Computed values

A surface Ir atom (bonded to 9 Ir, and to C of the adsorbate; 0.1 Å above the adsorbate-free surface's top heavy atom) beside the adsorbed product of the step NMe2* → MeN=CH2* + H* (earlier: NMe2 is adsorbed alone) on bare Ir(111) (coverage 0.98 per nm²) was studied in r2SCAN+rVV10 (remark: the product may have lower forms), where its shortest Ir-Ir bond distance equals 2.67 Å, its longest Ir–Ir bond equals 2.78 Å and its substrate–adsorbate bond distance d(Ir–C) equals 2.08 Å.